Computed values

trigonal ordered LiSe$_{0.75}$S$_{0.25}$ (P3m1) / MACE-MPA-0 (machine-learned potential) / min. optical phonon freq. at Γ (imag. as negative) 32.64 1/cm